Pb2O3(20-1) surface in P21/c, #14 by r2SCAN => surface energy 0.51 J m-2